Computed values

## NiHfAs2 in P4/nmm, (100) surface, 3.8 Å film
DFT-LDA results
work function: 5.4 eV

## (001)-oriented Pt2Co5 surface in C2/m, thickness t = 11.4 Å
r2SCAN meta-GGA results
work function: 4.6 eV